Calculated properties

crystal; space group; functional; remark; result
rhombohedral Ba2NI; R-3m, #166; SG4; -; formation energy per atom -1.10 eV/atom
orthorhombic Ca6Ni2PdIn3; Cmmm, #65; PET-OMat-S (machine-learned potential); doubtful: it relaxed to a cell whose proportions differ from the given one's by over 8%; "arithmetic mean of the Voigt and Reuss shear moduli 19.85 GPa; VRH Young's modulus 51.04 GPa; largest normal-mode wavenumber at the simulation cell's Brillouin-zone center 210.3 cm^-1; alloy formation enthalpy from the P4/mmm parent compounds Ca2PdIn and Ca2NiIn 7.687 meV/atom; νH 0.286; longitudinal sound velocity vl (polycrystalline) 3.820 km/s"
cubic Ba2ZrSnO6; Fm-3m, #225; PBEsol; -; "one-third of the trace of the high-frequency dielectric tensor 4.681; mean long-wavelength refractive index 2.164; ne − no 0.000"
monoclinic Hf2Te3Se; Cm, #8; MS2; -; DOS near EF (about ±0.4 eV) 0.214 states/eV per atom